Calculated properties

MoS2 (molybdenum sulfide), neutral Mo-on-S antisite defect (MoS) in a sheet, 36 atoms/cell by HSE06@PBE (remark: doubtful) → ionization energy 5.37 eV
delta-TiH2 (space group Fm-3m), O substituting for H, 1 in 16 by DFT-PBEsol → substitution energy -3.27 eV
H2CuSO5 (space group P-1) by PBE+D3(BJ) (remark: doubtful) → harmonic average of the effective mass of holes over crystal directions 2.205 m0
W3MoSi8 (space group P2/m), Nb substituting for W (site 1 of 2), 1 in 6 by DFT-r2SCAN (remark: doubtful: it includes the strain energy of another functional's geometry) → substitution energy -0.29 eV
trigonal Ga2 Se1 Te1 (space group P3m1), two-dimensional (2D) nanosheet, 4-layer by optB88-vdW (remark: doubtful) → ionization energy 5.61 eV
Hf2ZrTiO8 (space group I-4), La substituting for Zr, 1 in 4 by DFT-PBEsol → unit cell dimension a 5.053 Å, cell length c 10.40 Å, mean dopant–neighbour distance over the 4 closest atoms 2.340 Å, change in cell volume per atom 2.457 %
rhombohedral Ga3Al2P5 (gallium aluminum phosphide) (space group R3m), (11-20) surface plane, 7.8 Å thick by DFT-PBE → EA 4.20 eV
In5P3Sb2 (space group I-4m2), (100) surface, 6.5 Å film by DFT-r2SCAN (remark: doubtful: it includes the strain energy of another functional's geometry) → surface energy γ 0.59 J/m^2